Calculated properties

crystal	space group	functional	remark	result
Cu2HgSiS4	I-42m	PET-MAD-S 1.6 (machine-learned potential)	-	bulk elastic modulus 74 GPa
Au3 B2 Ba1	#191	HSE06 hybrid DFT	doubtful: it includes the strain energy of another functional's geometry	formation energy from the elements 0.25 eV per atom